Compound	Space group	Method	Result
Zr5Rh2Al4	Pbam	r2SCAN	Vzz at the Rh nucleus 15.4 ×10²¹ V/m²; EFG asymmetry parameter η at the Rh site 0.17
BaAlSn3	Cmcm	r2SCAN	average interband contribution to Im(ε) in the 800–2500 nm range 22
AgAsSe2	P3m1	r²SCAN+rVV10	electron mass m* in the basal (ab) plane 0.12 m₀; electron effective mass along the c axis 0.76 m₀
Y4InGa12	Im-3m	r2SCAN	partial DOS of Y 4d states at EF per eV and Y atom 0.66; partial DOS of In 5s states at EF per eV and In atom 0.12; partial DOS of In 5p states at EF per eV and In atom 0.062; partial DOS of Ga 4s states at EF per eV and Ga atom 0.080; partial DOS of Ga 4p states at EF per eV and Ga atom 0.29